DFT (r2SCAN) gives the (001) surface of Sr6Y2Al4O15 (C2) (ending in Sr over O, from the bulk band edges) an ionization potential of 4.81 eV.

r²SCAN+rVV10 gives the (001) surface plane of AgInAl4Te8 (silver indium aluminum telluride) (No. 5) (a half-occupied layer of Te termination above Te and AgAl and, on the other side, a half-occupied layer of Te termination above Al, Te, Te and InAl) a mean surface energy of 0.56 J/m², a filled surface states above valence top of 0.36 eV and a mean tensile surface stress averaged over directions of 0.2 N/m.

DFT (r2SCAN) gives the (100) surface of Bi4O7 (P-1) (ending in half a plane of Bi2O2 over 3 O, from the bulk band edges) an electron affinity of 4.72 eV.

hybrid DFT (HSE06) predicts that the (110) surface plane of MgCd2S3 (magnesium cadmium sulfide) (No. 36) (MgCdS2 termination above MgCdS2, from the bulk band edges) has an electron affinity of 3.95 eV.